{"compound": "formation of the PO⁺/I⁻ ion pair in electron collisions with free POI molecules", "method": "B2GP-PLYP-D3(BJ)//ωB97X-D3(BJ)", "remark": "not checked against measurements", "thermochemical threshold at 0 K [eV]": 7.75}
{"compound": "gas-phase ion-pair formation e⁻ + Ge(OH)(OtBu) → Ge(OtBu)⁺ + OH⁻ + e⁻", "method": "r2SCAN-D4//ωB97X-D3(BJ)", "remark": "not checked against measurements", "thermochemical threshold at 0 K [eV]": 9.03}
{"compound": "reaction CH3CF2(g) + e⁻ → CF2⁺(g) + CH3(g) + 2e⁻", "system": "parent molecule: 1,1-difluoroethyl radical", "method": "CCSD(T)//ωB97X-D3(BJ)", "remark": "not checked against measurements", "thermochemical threshold at 0 K [eV]": 13.88}
{"compound": "dissociative electron attachment to gas-phase PtI yielding I⁻ and Pt", "method": "ωB97M-V//ωB97X-D3(BJ)", "remark": "not checked against measurements; includes a large, rough spin-orbit shift; a ground state's spin is unsure", "thermochemical threshold at 0 K [eV]": -0.42}